First-principles data

1. Na2ScTl in No. 225: r2SCAN ρ 5.02 g/cm³, decomposition energy (negative if stable) 391 meV per atom, crystal binding energy relative to isolated atoms 1.87 eV per atom, N(EF) 0.26 per eV per atom
2. CdMoO3(SO4) in P21: r2SCAN ρ 3.37 g/cm³, decomposition energy (negative if stable) 72 meV per atom, crystal binding energy relative to isolated atoms 4.63 eV per atom
3. RbAlF4 in I-42m: PBE ρ 2.45 g/cm³, decomposition energy (negative if stable) 36 meV per atom, crystal binding energy relative to isolated atoms 4.77 eV per atom
4. Bi2MnGaO6 in No. 1: r2SCAN+U+rVV10 ρ 8.70 g/cm³, decomposition energy (negative if stable) 32 meV per atom